Calculated properties

When a Re(Zr) center in monoclinic ZrO2 (net spin 2 μB at charge +1 and 3 μB at charge 0) is calculated with HISS, the ΔQ (+1/0) is 4.17 amu^½ Å and the maximum atomic displacement between charge states +1 and 0 is 0.44 Å.

When the H interstitial near the SiO2/Si(001) interface (model 3) (5.6 Å into the amorphous SiO2 from interface 1, bonded to 1 O at charge +1, bonded to 1 Si at charge -1) is calculated with DFT-HSE06 (remark: one site in one model; its depth differs with its charge; this method missed its lab check; includes rebonding), the ΔQ (+1/-1) is 8.0 amu^½ Å.

When a Ge(N) center in wurtzite GaN (P63mc) (net spin 0 μB at charge +5 and 1 μB at charge +4, in a metastable form at charge +5) is calculated with DFT-r2SCAN (remark: it has rearranged away from the named sites; the same atoms are lower as another defect; one charge is never the lowest (negative U); an unsure charge correction; one charge would lose its carrier to a band), the ΔQ (+5/+4) is 2.33 amu^½ Å and the maximum atomic displacement between charge states +5 and +4 is 0.16 Å.

We ran DFT-r2SCAN on a Pt(Si) center in zinc-blende Si0.5Ge0.5 (an ordered alloy, net spin 1 μB at charge +1 and 2 μB at charge 0) (remark: the same atoms are lower as another defect; the spin is unsure) and found that its ΔQ (+1/0) is 1.64 amu^½ Å and its maximum atomic displacement between charge states +1 and 0 is 0.07 Å.

When a Rh(i) center in 4H-SiC (P63mc) (net spin 2 μB at charge +1 and 1 μB at charge 0, in a metastable form at charge 0) is calculated with DFT-HSE06 (remark: the spin is unsure), the ΔQ (+1/0) is 9.96 amu^½ Å and the maximum atomic displacement between charge states +1 and 0 is 0.91 Å.

When a Mn(Si) center in beta-Si3N4 (P63/m) (net spin 4 μB at charge -1 and 5 μB at charge -2) is calculated with DFT-r2SCAN, the ΔQ (-1/-2) is 0.97 amu^½ Å and the maximum atomic displacement between charge states -1 and -2 is 0.10 Å.

We ran DFT-r2SCAN on a vanadium interstitial in diamond cubic Si (Fd-3m) (net spin 3 μB at charge +2 and 4 μB at charge +1) (remark: this level is far from its measurements) and found that its ΔQ (+2/+1) is 0.40 amu^½ Å and its maximum atomic displacement between charge states +2 and +1 is 0.02 Å.

We ran DD-r2SCAN on a H(i) center in diamond-cubic Ge (Fd-3m) (net spin 1 μB at charge 0 and 0 μB at charge -1, in a metastable form at charge 0) (remark: one charge is never the lowest (negative U)) and found that its ΔQ (0/-1) is 2.25 amu^½ Å and its maximum atomic displacement between charge states 0 and -1 is 0.16 Å.

When the Si(Ga)–V(As) pair in zinc-blende GaAs (F-43m) (net spin 0 μB at charge +2 and 1 μB at charge +1, in a metastable form at charge +2) is calculated with DD-r2SCAN (remark: one charge is never the lowest (negative U); the pair isn't bound at some charges), the ΔQ (+2/+1) is 12.22 amu^½ Å and the maximum atomic displacement between charge states +2 and +1 is 0.89 Å.

When interstitial H near the interface of HfO2/SiO2 on Si(110) (1.7 Å into the amorphous HfO2 from interface 3, the second interface of SiO2 with HfO2, bonded to 1 O at charge +1, bonded to 2 Hf at charge -1) is calculated with DFT-HSE06 (remark: one site in one model; one charge is only metastable; this method missed its lab check; includes rebonding), the ΔQ (+1/0) is 5.9 amu^½ Å.

When Sc on In's site in bixbyite In2O3 (Ia-3) (on the In site with 6 O neighbours at a mean 2.19 Å, net spin 1 μB at charge +1 and 0 μB at charge 0) is calculated with DFT-HSE06, the ΔQ (+1/0) is 2.72 amu^½ Å and the maximum atomic displacement between charge states +1 and 0 is 0.20 Å.

When S on O's site in monoclinic HfO2 (P21/c) (on the O site with 3 Hf neighbours at a mean 2.08 Å, net spin 1 μB at charge +3 and 0 μB at charge +2) is calculated with HISS (remark: it has rearranged away from the named sites; one charge is never the lowest (negative U)), the ΔQ (+3/+2) is 5.08 amu^½ Å and the maximum atomic displacement between charge states +3 and +2 is 0.46 Å.

We ran HISS on a P(O) center in α-quartz SiO2 (P3221) (net spin 0 μB at charge +3 and 1 μB at charge +2) (remark: it has rearranged away from the named sites; one charge is never the lowest (negative U); an unsure charge correction) and found that its ΔQ (+3/+2) is 7.02 amu^½ Å and its maximum atomic displacement between charge states +3 and +2 is 0.91 Å.

We ran DFT-HSE06 on an O vacancy near the interface of nitrided SiO2 on the polar faces of 4H-SiC (4.6 Å into the amorphous SiO2 from interface 1, the Si face, (0001), of 4H-SiC against nitrided SiO2, at a site bonded to 2 Si) (remark: one site in one model; this method missed its lab check; includes rebonding) and found that its ΔQ (+2/0) is 17.0 amu^½ Å.

We ran DD-r2SCAN on P on O's site in alpha-Al2O3 (R-3c) (net spin 1 μB at charge 0 and 0 μB at charge -1) and found that its ΔQ (0/-1) is 1.27 amu^½ Å and its maximum atomic displacement between charge states 0 and -1 is 0.12 Å.

We ran DFT-HSE06 on interstitial H near the interface of amorphous HfO2 on amorphous InGaZnO4 (5.2 Å into the amorphous HfO2 from interface 1, bonded to 1 O at charge +1, bonded to 2 Hf at charge -1) (remark: one site in one model; one charge is only metastable; not converged with the cell's size; this method missed its lab check; includes rebonding) and found that its ΔQ (+1/-1) is 11.8 amu^½ Å.

We ran DFT-r2SCAN on a V(Al) center in 2H-AlN (net spin 2 μB at charge +1 and 3 μB at charge 0) (remark: may be a broken-symmetry spin state) and found that its ΔQ (+1/0) is 0.79 amu^½ Å and its maximum atomic displacement between charge states +1 and 0 is 0.05 Å.

When a Hg(Ga) center in Ga1 In1 O4 Zn1 (P2/m) (with its cations ordered, net spin 0 μB at charge +1 and 1 μB at charge 0) is calculated with DFT-r2SCAN (remark: one charge would lose its carrier to a band), the ΔQ (+1/0) is 1.02 amu^½ Å and the maximum atomic displacement between charge states +1 and 0 is 0.08 Å.

When the V(O)–V(O) pair in wurtzite ZnO (net spin 1 μB at charge +3 and 0 μB at charge +2) is calculated with DFT-HSE06 (remark: one charge is never the lowest (negative U); the pair isn't bound at some charges), the ΔQ (+3/+2) is 5.73 amu^½ Å and the maximum atomic displacement between charge states +3 and +2 is 0.43 Å.

We ran DFT-HSE06 on an O vacancy near the interface of amorphous SiO2 on amorphous InGaZnO4 (2.2 Å into the amorphous InGaZnO4 from interface 2, at a site bonded to 1 Ga + 2 Zn) (remark: one site in one model; one charge is only metastable; the glass itself may hold the carrier; the defect moves or rebonds away from this site; not converged with the cell's size; an unsure charge correction; a lower structure may be missing; this method missed its lab check; includes rebonding) and found that its ΔQ (+2/0) is 34.0 amu^½ Å.

When a Si(P) center in zinc-blende InP (net spin 1 μB at charge 0 and 0 μB at charge -1) is calculated with DFT-HSE06, the ΔQ (0/-1) is 1.97 amu^½ Å and the maximum atomic displacement between charge states 0 and -1 is 0.09 Å.

We ran HISS on an Os(C) center in diamond (C) (net spin 0 μB at charge 0 and 1 μB at charge -1) and found that its ΔQ (0/-1) is 2.00 amu^½ Å and its maximum atomic displacement between charge states 0 and -1 is 0.13 Å.